Crystal  Symmetry  Case  Theory  Result
Mg17Cd22Sb5N6  P4/mmm  wavelength: 800, thickness: 10  DFT-r2SCAN  color coordinate b* 10; C* value in CIELAB colour space 12; flat-surface absorptance averaged over the solar spectrum 27 %; daylight transmittance at a film thickness of 10 nm 45 %; width of the photon-energy interval showing hyperbolic behaviour 0.03 eV; reflectance contrast between polarisations at 800 nm 5 points
Na2Zn15Al2  R-3m, #166  wavelength: 633, thickness: 10  DFT-PBEsol  color coordinate b* -1; C* value in CIELAB colour space 1; flat-surface absorptance averaged over the solar spectrum 20 %; daylight transmittance at a film thickness of 10 nm 12 %; width of the photon-energy interval showing hyperbolic behaviour 0.00 eV; reflectance contrast between polarisations at 633 nm 4 points